La₄Pt₃Zn [#25] was studied in r2SCAN+SOC, where its average DOS within approximately ±0.4 eV of the Fermi level equals 0.755 states/eV per atom.